compound	space group	theory	magnetization M [Bohr magnetons per atom]
W5Mo3	P4/mmm	DFT-r2SCAN	0.00